First-principles data

Crystal & Space group & Method & Result \\
\hline
Co$_{3}$Ge (cobalt germanide) & Fm$\bar{3}$m & r²SCAN & energy of antiparallel relative to parallel spins with identical cell and atomic positions 119.2 meV per magnetic atom; Δ(E$_{AFM}$ − E$_{FM}$) per +1% volumetric strain -2.42 meV per magnetic atom; (V_↑↑ − V_↑↓)/V_↑↓ -1.31 %; ratio of magnetic moment magnitudes, parallel to antiparallel spin order 1.02 \\
FeV$_{2}$S$_{4}$ (iron vanadium sulfide) & C2/m & r²SCAN & energy of antiparallel relative to parallel spins with identical cell and atomic positions -74.0 meV per magnetic atom; Δ(E$_{AFM}$ − E$_{FM}$) per +1% volumetric strain 2.69 meV per magnetic atom; ratio of magnetic moment magnitudes, parallel to antiparallel spin order 1.05; (V_↑↑ − V_↑↓)/V_↑↓ 1.31 % \\
Co$_{7}$Ge (cobalt germanide) & Im$\bar{3}$m & r²SCAN & energy of antiparallel relative to parallel spins with identical cell and atomic positions 140.1 meV per magnetic atom; Δ(E$_{AFM}$ − E$_{FM}$) per +1% volumetric strain -1.18 meV per magnetic atom; (V_↑↑ − V_↑↓)/V_↑↓ -0.74 %; ratio of magnetic moment magnitudes, parallel to antiparallel spin order 1.03 \\